Calculated properties

| compound | space group | method | atomic volume [A^3/atom] |
|---|---|---|---|
| SbGa₇PAs₇ | Cm | r2SCAN | 23.2 |